CsPaS3 [Pm-3m] (temperature: 300) was studied in Boltzmann equation in PET-OMat (on a structure that the potential relaxed and DFT didn't), where its Tr(κ_L)/3 at 300 K (BTE, ML interatomic potential) equals 2.80 W/mK, its MLIP-BTE lattice thermal conductivity κ_L in the best-conducting direction at 300 K equals 2.80 W/mK, its lattice thermal conductivity along the least conductive direction at 300 K (BTE, machine-learned potential) equals 2.80 W/mK, its ratio of largest to smallest principal lattice thermal conductivity at 300 K from the phonon Boltzmann equation with a machine-learnt potential equals 1.00, its orientation-averaged phonon thermal conductivity at 300 K excluding phonon-isotope scattering (BTE with MLIP force constants) equals 2.80 W/mK and its mean relative phonon linewidth at 300 K (BTE, machine-learning potential) equals 3.2 %.
Cs2PdO2 [Immm] (temperature: 300) was studied in Boltzmann equation in PET-MAD, on a structure that the potential relaxed and DFT didn't, where its Tr(κ_L)/3 at 300 K (BTE, ML interatomic potential) equals 4.69 W/mK, its MLIP-BTE lattice thermal conductivity κ_L in the best-conducting direction at 300 K equals 12.03 W/mK, its lattice thermal conductivity along the least conductive direction at 300 K (BTE, machine-learned potential) equals 0.74 W/mK, its ratio of largest to smallest principal lattice thermal conductivity at 300 K from the phonon Boltzmann equation with a machine-learnt potential equals 16.16, its orientation-averaged phonon thermal conductivity at 300 K excluding phonon-isotope scattering (BTE with MLIP force constants) equals 4.74 W/mK and its mean relative phonon linewidth at 300 K (BTE, machine-learning potential) equals 4.1 %.
Within Boltzmann equation in PET-MAD, on a structure that the potential relaxed and DFT didn't, TlYTe2 [R-3m] (temperature: 300) is found to have a Tr(κ_L)/3 at 300 K (BTE, ML interatomic potential) of 1.01 W/mK, a MLIP-BTE lattice thermal conductivity κ_L in the best-conducting direction at 300 K of 1.11 W/mK, a lattice thermal conductivity along the least conductive direction at 300 K (BTE, machine-learned potential) of 0.81 W/mK, a ratio of largest to smallest principal lattice thermal conductivity at 300 K from the phonon Boltzmann equation with a machine-learnt potential of 1.36, an orientation-averaged phonon thermal conductivity at 300 K excluding phonon-isotope scattering (BTE with MLIP force constants) of 1.01 W/mK and a mean relative phonon linewidth at 300 K (BTE, machine-learning potential) of 3.6 %.
Within Boltzmann equation in PET-MAD, on a structure that the potential relaxed and DFT didn't, orthorhombic perovskite LaScO3 (temperature: 300) is found to have a Tr(κ_L)/3 at 300 K (BTE, ML interatomic potential) of 4.26 W/mK, an orientation-averaged phonon thermal conductivity at 300 K excluding phonon-isotope scattering (BTE with MLIP force constants) of 4.26 W/mK, a mean relative phonon linewidth at 300 K (BTE, machine-learning potential) of 2.7 %, a ratio of coherences' conductivity κ_C to total lattice thermal conductivity at 300 K (Boltzmann equation, machine-learned force field) of 11 %, a Γ_4ph/Γ_total of heat-carrying modes (300 K, BTE, ML potential) of 6 % and a phonon mean free path at which the normalized cumulative κ_L reaches 0.5 (BTE with an MLFF, T = 300 K) of 36.3 nm.
B2O3 [C2] (temperature: 300) was studied in Boltzmann equation in PET-MAD, on a structure that the potential relaxed and DFT didn't, where its Tr(κ_L)/3 at 300 K (BTE, ML interatomic potential) equals 3.62 W/mK, its MLIP-BTE lattice thermal conductivity κ_L in the best-conducting direction at 300 K equals 6.01 W/mK, its lattice thermal conductivity along the least conductive direction at 300 K (BTE, machine-learned potential) equals 1.45 W/mK, its ratio of largest to smallest principal lattice thermal conductivity at 300 K from the phonon Boltzmann equation with a machine-learnt potential equals 4.14, its orientation-averaged phonon thermal conductivity at 300 K excluding phonon-isotope scattering (BTE with MLIP force constants) equals 3.81 W/mK and its mean relative phonon linewidth at 300 K (BTE, machine-learning potential) equals 7.3 %. When B2O3 (amorphous) is measured, the thermal conductivity is 0.52 W/(m K) (298 K, hot-wire).